Simulation summary

interstitial O in loosely packed, low-density amorphous InGaZnO4 (5.24 g/cm³), at a site where it rests at charge 0 as a peroxide ion, with O bonded to Ga at 1.87 Å, Zn at 2.11 Å, and O bonded to Ga at 1.91 Å, In at 2.54 Å, Fermi level at the conduction band minimum, against ½O2
functional: HSE06
remark: a learned potential made the glass; not checked against measurements, and a related check on crystals missed; a single hole may be bound too weakly; one site in one model; a lower form of another sort isn't counted
charged-state formation energy (q = -1): 0.49 eV

gas-phase dissociation GaCl2(OMe)⁺ → GaCl(OMe) + Cl⁺
functional: ωB97M-V//ωB97X-D3(BJ)
remark: not checked against measurements
dissociation energy (T = 0 K): 7.18 eV

a Si dangling bond (backed by two C and one N) with added H near the interface of nitrided SiO2 on 4H-SiC(11-20), 0.7 Å into the 4H-SiC from interface 1
functional: HSE06
remark: one site in one model; a lower structure may be missing; this method missed its lab check
energy gain on capture of a free H atom (positive if bound) without change of the charge state 0: 3.94 eV
binding energy with respect to free atomic hydrogen (positive when bound) for EF at the valence band edge of 4H-SiC: 2.55 eV
E_bind(H) (isolated-atom reference, exothermic positive, EF at midgap of 4H-SiC): 3.94 eV
energy released on binding a free H atom with the Fermi level at the bottom of the 4H-SiC conduction band: 3.57 eV

hexagonal lanthana, Y atom occupying a La lattice site, lowest-energy configuration for each charge state
functional: HSEsol
remark: the supercell may bias an open shell's anisotropy; not checked against measurements
lowest principal value of the elastic dipole tensor for q = -1, EF = E_VBM (positive = expansive): -4.0 eV
intermediate principal component of the defect elastic dipole in charge state -1, Fermi energy at the valence-band maximum, positive for a defect that expands the host: -2.8 eV
maximum eigenvalue of the elastic dipole tensor Pij for q = -1 and EF = E_VBM (positive = expansive): -2.8 eV

Sb-doped polar orthorhombic Hf0.5Zr0.5O2 (Pca2₁) with Sb on 12.5% of cation sites and charge-compensating vacancies on 3.12% of O sites, at zero stress, single quasirandom Hf14Zr14Sb4O62 supercell without domain walls, tensor axes: 1 long axis, 3 along P (P = 0 in fluorite)
functional: LDA
remark: not checked against measurements; functionals disagree widely
33 component of the piezoelectric stress tensor e: -1.60 C/m²

gas-phase ion-pair formation e⁻ + BMe2(NH3) → BMe(NH3)⁺ + CH3⁻ + e⁻
functional: r²SCAN-D4//ωB97X-D3(BJ)
remark: not checked against measurements
thermochemical reaction threshold ΔE(0 K): 9.45 eV

C2H2 + O → CHC + OH reaction with all species adsorbed on Pt(111)
functional: rev-vdW-DF2
remark: not checked against measurements
ΔrE for separately adsorbed species: 0.69 eV

polar orthorhombic HfO2 (space group 29) with a cation-site Zr fraction of 25%, stress-free, single Hf24Zr8O64 special quasirandom structure, collective polarization reversal through the Pbcm intermediate with oxygen crossing the cation planes
functional: LDA
remark: not checked against measurements
ferroelectric switching energy barrier: 157.2 meV per formula unit
energy of the switched state referenced to the as-built state, dopants staying on the same sites: 0.0 meV per formula unit
spontaneous polarization Ps (half the switched charge along c): 67.0 μC cm⁻²

freestanding (101)-oriented monoclinic Hf0.5Zr0.5O2 (P21/c) thin film with a thickness of 7 cation layers, Hf/Zr/Hf/Zr plane sequence, bare faces
functional: one-shot HSE06 on r²SCAN+rVV10 orbitals and geometries
remark: not checked against measurements
γ_surf (mean of both faces): 1.6 J/m2
ΔE vs. bulk monoclinic (P21/c): 600.4 meV per cation

H interstitial in amorphous In-Zn-O (In:Zn = 2:1), defect charge -1, Zn–H bond of 1.64 Å, H to nearest O 2.69 Å
functional: r2SCAN
remark: a learned potential made the glass; this method's wavenumbers just missed their lab check
wavenumber of the stiffest harmonic H mode: 1438 cm⁻¹
Bader charge of H: -0.45 e

zinc blende indium antimonide [#216], Si interstitial
functional: r²SCAN+rVV10
Bader charge of the Si atom in charge state +2: 0.19 e

first transition state in the aqueous cleavage of the Si-O bond of Si(NH2)2(OH)-OSiH3 (a cluster model of silicon oxynitride) by water (helped by H3PO4), 3 further explicit waters, etchant at 1 mol/L, associative path; at this point: Si-O forms and H transfer
functional: B3LYP-D4/C-PCM
remark: the vibrations don't confirm a saddle
Si–O(leaving group) distance: 1.637 Å
forming Si–O bond distance: 2.112 Å
attack angle relative to the bond to the leaving group: 86 deg

phenol adsorbed on Ir(111), with a quarter layer of O in fcc hollows (2×2), molecular adsorption, coverage 0.98 nm⁻²
functional: rev-vdW-DF2
remark: a bond of the surface opens
shortest bond from adsorbate C to surface O: 1.39 Å

Ti(NMe2)4 adsorbed on hydroxylated anatase TiO2(001), with 4.7 terminal OH per nm², molecular adsorption, coverage 0.78 nm⁻²
functional: ωB97M-V//r²SCAN+rVV10
remark: not checked against measurements; the real surface's reconstruction is left out; at best metastable, as a reacted form is lower in r2SCAN+rVV10
Ead (negative values indicate attraction to the surface): -1.67 eV

the gas-phase reaction Al(dmap)Cl2 → Al(CH3)Cl2 + CH3N(CH3)CH2CHO, dmap: 1-dimethylamino-2-propoxide
functional: ωB97M-V//PBE0-D3(BJ) in PySCF
remark: this method missed its lab check on main-group barriers; the saddle lies below the separated products
enthalpy barrier at 298 K for one step: 284.5 kJ mol⁻¹

GaN with 50% cation-site Sc doping in the layered-hexagonal (h-BN-type) phase, layers held planar, wz (0001) in-plane lattice, ε∥ = +3%, 1 SQS, Ga24Sc24N48
functional: HSE06 on r²SCAN+rVV10 geometries
remark: not checked against measurements
VBM relative to the wurtzite film's VBM (anion-aligned): 0.38 eV
CBM relative to the wurtzite film's CBM (anion-aligned): -0.30 eV

tantalum phosphide (TaP) [#109], freestanding 1.74 nm (112) film, [11-1] transport at 300 K, 16 atomic planes, top and bottom surfaces differ, upper one terminated by Ta
functional: PBEsol on rescaled r²SCAN geometries
remark: not checked against measurements; functionals differ widely on its moments
ballistic conductance normalised to width: 3.05 G₀/nm
G_ballistic/A: 0.137 ×10¹⁵ S/m²
ballistic G/A as a fraction of the bulk value: 4.36
conductivity relative to bulk at the same constant relaxation time: 2.14

monoclinic zirconium dioxide, defect pair of an Al atom occupying a Zr lattice site and the H interstitial, charge -2, C1 symmetry, local vibrational mode: the highest of 3
functional: RPBE at r²SCAN's lattice
harmonic wavenumber for a supercell of 72 lattice sites with single-k-point sampling: 1448 cm⁻¹

gas-phase dissociative electron attachment e⁻ + GeMe(OH)3 → Ge(OH)3 + CH3⁻
functional: ωB97M-V//ωB97X-D3(BJ)
remark: not checked against measurements
thermochemical reaction threshold ΔE(0 K): 3.42 eV

PdGe [Pnma], slip by [010] on (101), between atomic planes 1.60 Å apart, axes b < a < c
functional: RPBE on r²SCAN geometries
remark: not checked against measurements
unstable stacking fault energy γ_usf with relaxation only normal to the slip plane: 745 mJ/m²

wurtzite-structure AlN with 25% of its cation sites occupied by B, zero stress, one Al36B12N48 special quasirandom structure (SQS), single-domain
functional: PBEsol
remark: not checked against measurements
33 component of the piezoelectric stress tensor e: 1.17 C/m²
31 component of the piezoelectric stress tensor e: -0.80 C/m²
15 component of the piezoelectric stress tensor e: -0.22 C/m²
effective thin-film piezoelectric coefficient e31,f: -1.17 C/m²

Pb atom inserted into amorphous SiO2, mean of per-cell minimum-energy sites
functional: PBEsol on r²SCAN geometries
remark: not checked against measurements; a learned potential made the glass
(2+/1+) defect level above the top of the valence band: 2.53 eV
(1+/0) defect level above the top of the valence band: 3.66 eV

the aqueous cleavage of the Si-Ge bond of Si(SiH3)2(OH)-GeH3 (a cluster model of SiGe) by F⁻, 3 further explicit waters, etchant at 1 mol/L, associative path
functional: r²SCAN-D4/SMD//B3LYP-D4
remark: this method missed its lab check
ΔG of the reactant complex vs. separated reactants (25 °C): 11.1 kJ mol⁻¹
Gibbs energy of activation Δ‡G for TS1 measured from the isolated reactants (formation of the Si-F bond, 25 °C): 46.4 kJ mol⁻¹
relative Gibbs energy of intermediate 1 (adduct, 25 °C, separated reactants = 0): 24.8 kJ mol⁻¹
ΔG of the second intermediate vs. separated reactants (bond broken, new group bound to the center, 25 °C): 25.5 kJ mol⁻¹
ΔG(separated reactants → H-transfer TS3) at 25 °C: 33.0 kJ mol⁻¹
relative Gibbs energy of the post-reaction complex (25 °C, separated reactants as zero): -41.0 kJ mol⁻¹

titanium disilicide (TiSi2) [#70], Ru atom occupying a Ti lattice site, axes labelled so that c > b > a
functional: RPBE
remark: not checked against measurements
relative formation energy of Ru (most stable site = 0) under extreme Ti-rich conditions, at which a native defect forms at no energy cost: 0.00 eV
relative formation energy of Ru (most stable site = 0) under extreme Si-rich conditions, at which a native defect forms at no energy cost: 0.00 eV
defect formation energy relative to the lowest-energy Ru site, with chemical potentials halfway between their extremes: 0.00 eV